DFT results

Task: estimate the DFT (r2SCAN) result for amorphous Al0.8B0.13Ca0.07O1.465 (remark: a learned potential made the glass).
Answer: dielectric constant κ (static) 8.797

Q: What does DFT (r2SCAN) give for amorphous BYSiOxNy (B:Y:Si = 38:34:28, O:N = 58:42) (remark: a learned potential made the glass)?
A: The dielectric constant κ (static) is 11.219.

Task: estimate the DFT (r2SCAN) result for amorphous Ge38Se62 (remark: a learned potential made the glass).
Answer: dielectric constant κ (static) 11.619

Q: What does DFT (r2SCAN) give for amorphous Zr0.61Ta0.33Nb0.06O2.195 (remark: a learned potential made the glass)?
A: The dielectric constant κ (static) is 21.171.